When Ge dangling bond back-bonded to two Ge and one O near the HfO₂/Ge(001) interface (0.4 Å into the Ge from interface 2, the lower (001) face of Ge against HfO2, total charge 0, reaction: Ge-H + H′2 → Ge-H′ + HH′) is calculated with RPBE (remark: one path at one site in one model; an end point may not be fully relaxed; the path dips below its start; not checked against measurements), the energy of the initial state with respect to a lone neutral passivated site and a free H₂ molecule is 0.92 eV.
We ran RPBE on a Si dangling bond (backed by three Si) near the interface of Al2O3 on Si(001) (0.5 Å into the Si from interface 2, the lower (001) face of Si against Al2O3, total charge 0, reaction: Si-H + H′2 → Si-H′ + HH′) (remark: one path at one site in one model; the same calculation in HSE06 missed its lab check) and found that its energy of the initial state with respect to a lone neutral passivated site and a free H₂ molecule is 0.41 eV, its energy of the transition state with respect to a lone neutral passivated site and a free H₂ molecule is 2.83 eV and its E_FS relative to isolated neutral passivated site + H₂(g) is 0.49 eV.